Computed values

We ran harmonic transition-state theory on optB88-vdW//rev-vdW-DF2 on the reaction MoF5* + SiI3* → MoF4* + SiFI3* on Si-terminated Mo3Si(110) (remark: the same calculation in rev-vdW-DF2 missed its lab check on barriers; a bond is so stretched that an adsorbate may be little more than its pieces) and found that its log10 kb (s⁻¹ per site, unit coverages) at 300 °C is -4.7.
We ran r²SCAN on slip by 1/3[1-100] on the (0001) plane in titanium (P63/mmc, hexagonal) (ε∥ = +2% (biaxial, in-plane, tension positive)) and found that its modulus of the Burgers vector for this slip is 1.729 Å.
We ran r2SCAN+rVV10//rev-vdW-DF2 on the reaction Ru(EtCp)(dmpd)* + O* → Ru(cyclo[C(CH2CH3)CCHCHCH])(dmpd)* + OH* on Ru(10-15) (dmpd: 2,4-dimethylpentadienyl) (remark: this method puts whole depositions too far uphill) and found that its ΔE of reaction with adsorbates at infinite separation is -1.30 eV.
When a freestanding 3.01 nm (100) film of tungsten (Im-3m, cubic) (19-atomic-layer film with current flowing along [011] at 300 K) is calculated with PBEsol + non-self-consistent spin-orbit coupling on rescaled r2SCAN geometries (remark: not checked against measurements), the width-normalized ballistic conductance at ΔEF = -0.2 eV is 20.1 G₀/nm, the width-normalized ballistic conductance at ΔEF = -0.1 eV is 21.1 G₀/nm, the width-normalized ballistic conductance at ΔEF = +0.1 eV is 21.8 G₀/nm and the width-normalized ballistic conductance at ΔEF = +0.2 eV is 24.7 G₀/nm.
When the recoil ejection of Hf from the surface of pristine monoclinic HfO2(-111) (outward normal impulse on the hafnium atom, bound to the surface via 6 oxygen neighbors and recessed 0.91 Å from the highest atom, recoil energy 17.38 eV, one trajectory in a 1.31 nm² cell at 0 K) is calculated with r2SCAN molecular dynamics, the E_kin,⊥ of the Hf atom at 143.48 fs is 1.46 eV, the E_kin,⊥ of the Hf atom at 187.42 fs is 0.79 eV and the E_kin,⊥ of the Hf atom at 246.3 fs is 0.54 eV.
We ran PBE0-D3(BJ)/SMD//B3LYP-D4 on Ge-Si bond breaking by F⁻(aq) in SiGe modeled as a GeH3-SiH3 cluster (3 more waters included explicitly, 1 mol dm⁻³ etchant, proceeds directly with no adduct) (remark: this method missed its lab check; the change with temperature is unreliable; ωB97M-V's barriers for Ge and SiGe are far above those from measured etch rates) and found that its log10 k (Eyring, per bond, k in s⁻¹, 80 °C, 1 M etchant) is -12.7.
When the gas-phase dissociative ionization e⁻ + Al(iPr)Cl → Al(iPr) + Cl⁺ + 2 e⁻ is calculated with ωB97M-V//ωB97X-D3(BJ) (remark: not checked against measurements), the thermochemical onset at 0 K is 16.59 eV.
We ran r²SCAN on L12 ScRh3 (remark: not checked against measurements) and found that its ballistic-limit conductance per cross-sectional area, current crossing the (001) plane is 1.03 ×10¹⁵ S/m², its ballistic-limit conductance per cross-sectional area, current crossing the (110) plane is 0.989 ×10¹⁵ S/m², its ballistic-limit conductance per cross-sectional area, current crossing the (111) plane is 0.990 ×10¹⁵ S/m² and its mean ballistic G/A, averaged over all planes is 1.00 ×10¹⁵ S/m².
When OBO(a) → BO(a) + O(a) on the Rh(111) facet is calculated with harmonic transition-state theory on RPBE//rev-vdW-DF2, the log10 kf(200 °C) in s⁻¹ is -3.0, the log10 kf(300 °C) in s⁻¹ is -0.3, the log10 kf(400 °C) in s⁻¹ is 1.6 and the log10 kb (s⁻¹ per site, unit coverages) at 300 °C is 3.3.
We ran scalar-relativistic ωB97M-V on the Sr–W pair (neutral atoms, isolated) (zero of energy at infinitely separated atoms, lowest electronic state obtained) (remark: not checked against measurements; lacks spin-orbit coupling, which matters here) and found that its interaction energy ΔE_int at 1.8 Å is 6.880 eV, its interaction energy ΔE_int at 2 Å is 3.181 eV, its interaction energy ΔE_int at 2.2 Å is 1.497 eV, its interaction energy ΔE_int at 2.4 Å is 0.475 eV, its interaction energy ΔE_int at 2.6 Å is -0.364 eV and its interaction energy ΔE_int at 2.8 Å is -0.796 eV.
When an oxygen divacancy in wurtzite zinc oxide (P63mc, hexagonal) (N↑ − N↓ equivalent to 0 μB at q = +2 and 1 μB at q = +1) is calculated with DD-r2SCAN (remark: one charge is never the lowest (negative U); such values missed their lab check), the E_opt (vertical), electron photoionization to the conduction band from charge +1 is 1.99 eV and the vertical emission energy for radiative hole capture at charge state +1 is 1.36 eV.
We ran r2SCAN+rVV10 on an N atom (bonded to 3 Mo of the surface) of adsorbed atomic N on Mo(110) (clean surface) (adsorbate coverage of 0.89 per nm²) and found that its shortest N(adsorbate)–Mo(surface) bond length is 1.95 Å, its longest N–Mo(surf) bond length is 2.08 Å and its height along the surface normal, measured from the adsorbate-free slab's topmost heavy atom is 1.1 Å.
When an N dangling bond (backed by two Si) with Se in place of the N near the interface of SiO2 on Si3N4 (6.0 Å into the amorphous Si3N4 from interface 2) is calculated with HSE (remark: one site in one model; this method missed its lab check), the 77Se isotropic hyperfine interaction at the main spin-bearing atom, charge state +1 is 670.6 MHz.
When V_{La}-mediated Fe_{La} diffusion in hexagonal lanthana (P-3m1, trigonal) (path: the lowest for long-range travel within one plane, charge -3) is calculated with GGA-PBEsol (remark: not checked against measurements), the migration energy is 1.53 eV.
We ran r2SCAN+rVV10 on the reaction Si-O + H2 → Si-H + H-O of one molecule with one Si-O bond in borophosphosilicate glass with three B and two P to 14 Si (modelled as Si28B6P4O75) (at one 1.62 Å bond picked as typical, with the attacked Si bonded to 4 O, and the leaving O to 2 Si at an angle of 143° to the bond) (remark: barely checked against measurements; the glass is a bond-switching model; probably about 0.2 eV too low, to judge by coupled cluster on molecules; a higher saddle may lie on the way) and found that its saddle-point energy (isolated molecule + pristine glass taken as zero) is 2.71 eV and its ΔE‡ relative to the molecule's lowest minimum beside the bond is 2.70 eV.
We ran HSE06 ΔSCF on an N atom (bonded to 3 Si at 1.72 to 1.73 Å; 1.0 Å into the amorphous SiO2 from the interface at the Si face (0001) of 4H-SiC) in a stack of SiO2 (nitrided) on SiC (4H polytype, polar planes) (remark: atoms' shifts narrowly missed their lab check; one small model of the interface) and found that its N 1s core-electron binding energy (CEBE) from the 4H-SiC VBM, with one-line calibration to experiment is 396.03 eV.
When the gas-phase dissociative electron attachment e⁻ + GeH2(SMe2) → GeH2⁻ + Me2S is calculated with B2GP-PLYP-D3(BJ)//ωB97X-D3(BJ) (remark: not checked against measurements), the thermochemical onset at 0 K is 0.01 eV.
When N-site F in wurtzite indium nitride (P63mc, hexagonal) (Δμi = 0 for all elements, relative to the elemental phases) is calculated with rev-vdW-DF2 with HSE06 band edges (remark: an unsure finite-size correction; not checked against measurements), the defect formation energy E^f for a mid-gap Fermi level is -4.45 eV and the preferred defect charge q with the electron chemical potential at mid-gap is 2 e.
We ran ωB97M-V//ωB97X-D3(BJ) on the gas-phase dissociation CF3OCHF2⁻ (in loosely held pieces) → CHF2OCF2 + F⁻ (parent molecule: difluoromethyl trifluoromethyl ether) (remark: not checked against measurements) and found that its dissociation energy at 0 K is 2.59 eV.
We ran r2SCAN+rVV10 on a free-standing (101) film of 6 cation layers cut from tetragonal (P42/nmc) HfO2 (indexed on a 3.6 × 3.6 × 5.2 Å cell, bare, doped with 1 Zr for Hf per 45 Å² cell, dopants in the second cation layer) (remark: not checked against measurements; the doped film is only metastable; the k-mesh can miss a band edge) and found that its dopant-side surface ionization potential is 7.16 eV, its energy from the valence band maximum to the vacuum level at the far face is 7.15 eV, its electron affinity of the surface near the dopants is 2.56 eV, its electron affinity Eea of the film face away from the dopants is 2.56 eV and its computed Eg (counting any surface states) is 4.60 eV.
When the coincidence interface of Si-terminated NiSi2(111) with N-terminated TiN(111) (surface cell ratio 7:12, misorientation 10.9°, ε1 = -2.8% and ε2 = -2.8% in TiN) is calculated with r²SCAN (remark: not checked against measurements; an idealized interface; a lower structure may exist), the cleavage energy within the NiSi2, with the interfacial NiSi2 layer remaining attached is 2.46 J m-2.
We ran LAK ΔSCF on r2SCAN geometries on an O atom (of a hydroxyl; neighbours Zn at 1.98 Å (which has 4 O), Zn at 2.15 Å (5 O), In at 2.30 Å (5 O); H at 0.968 Å; 0.97 Å from the defect) at interstitial H (charge -1; as a hydroxyl; nearest metals Zn at 2.3 Å, Zn at 2.5 Å, In at 2.7 Å, In at 2.9 Å and In at 2.9 Å) in In-Zn-O in the amorphous phase (In:Zn at. ratio 2:1) (remark: a learned potential made the glass; it may ionize in a larger cell; metals trap two of the electrons, and in HSE06 such forms are almost never as stable as charge +1; includes a lasting rearrangement of the glass; without the cell's charged background, about 0.2 eV higher per unit of positive charge) and found that its O 1s core-level binding energy shift relative to the O average in the defect-free film is 1.41 eV.
When ZrO2, tetragonal, S.G. P42/nmc, cation sites 3.12% Ba and 6.25% Ta (stress-free, Zr29Ta2BaO64 SQS supercell, one configuration) is calculated with HSE (remark: not checked against measurements; the tetragonal cell is distorted, and is tetragonal only on average), the orientationally averaged ε∞ is 4.63.
We ran GGA-PBEsol on polar orthorhombic (Pca21) HfO2 with Sr on 3.12% of the cation sites and compensating vacancies on 1.56% of the O sites ((111) film at +1% biaxial strain, one quasi-random Hf31SrO63 cell, single domain, axis 1 the long one and 3 along the polarization as counted from fluorite) (remark: not checked against measurements) and found that its elastic stiffness C11 is 341 GPa, its elastic stiffness C22 is 367 GPa, its elastic stiffness C33 is 367 GPa, its elastic stiffness C23 is 118 GPa, its elastic stiffness C13 is 102 GPa and its elastic stiffness C12 is 130 GPa.
When Si-site Sb in zinc-blende GeSi (F-43m, cubic) (dopant-favourable growth limit, (Δμ_Sb, Δμ_Si) = (0, 0) eV with respect to the elements) is calculated with r2SCAN with HSE06 band edges (remark: not checked against measurements), the defect formation energy at the valence band maximum (q = +1) is 0.17 eV and the defect formation energy E^f for a mid-gap Fermi level is 0.71 eV.
We ran LAK on r2SCAN geometries on an O atom (bonded to 3 In and 1 Ga at 1.92 to 2.28 Å) in non-crystalline InGaZnO4 formed by cooling at 3 kelvin per picosecond (pristine, quenched model 8) (remark: such values missed their lab check; a learned potential made the glass) and found that its ¹⁷O QCC (C_Q) is -1.63 MHz.
When the gas-phase ligand exchange Sc(MeCp)3 + AlH3 → ScH(MeCp)2 + AlH2(MeCp) is calculated with r2SCAN-D4//ωB97X-D3(BJ) (remark: not checked against measurements), the ΔH_rxn at 298 K is 21.2 kJ/mol.
We ran CCSD(T)//ωB97X-D3(BJ) on the dissociative attachment process e + AlBrI → I⁻ + AlBr in the gas phase (remark: not checked against measurements) and found that its thermochemical onset at 0 K is -1.42 eV.
We ran r2SCAN+rVV10 on non-polar orthorhombic (Pbcn) HfO2 with Ge on 25% of the cation sites (stress-free, one quasi-random Hf24Ge8O64 cell) and found that its average volume per cation is 33.80 Å3.
We ran LAK on r2SCAN geometries on an O atom (bonded to 3 Ga; 2.50 Å from the defect) at an O vacancy holding two H (charge 0; as two H on metals; the missing O was bonded to 4 Ga; nearest metals Ga at 1.6 Å, Ga at 2.1 Å, Ga at 2.3 Å, Ga at 2.3 Å and Ga at 3.2 Å) in In-Ga-O in the amorphous phase (In:Ga at. ratio 1:2) (remark: such values missed their lab check; a learned potential made the glass) and found that its ¹⁷O QCC (C_Q) is 5.62 MHz.
We ran scalar-relativistic r2SCAN on the V–Ru pair (neutral atoms, isolated) (sign convention: + for a positive Ru end, state: lowest found) and found that its dipole moment at R = 0.25 Å is 1.05 D, its dipole moment at R = 0.3 Å is 1.31 D, its dipole moment at R = 0.35 Å is 0.37 D, its dipole moment at R = 0.4 Å is -1.32 D, its dipole moment at R = 0.45 Å is -3.19 D and its dipole moment at R = 0.5 Å is 1.69 D.
We ran transition-state theory on r2SCAN+rVV10 on the reaction [C2H2N3]* + Ru(EtCp)2 → EtCp* + [C2H2N3]Ru(EtCp) (Ru(EtCp)2 = bis(ethylcyclopentadienyl)ruthenium) at a full inhibitor layer of 1,2,4-triazole (bound by triazole + OH* → C2H2N3* + H2O; 3.4 per nm²) on a-SiO2 with a surface OH coverage of 4.1 per nm² (1.45 nm² supercell, gas pressure 10 Pa) (remark: not checked against measurements; a higher saddle may lie on the way; from a constrained structure, not a true saddle; one patch of a glass that a learned potential made; the by-product is still bonded; the slab has a lower form; with estimated vibrations) and found that its lg(k_rev/s⁻¹), T = 250 °C is 1.2.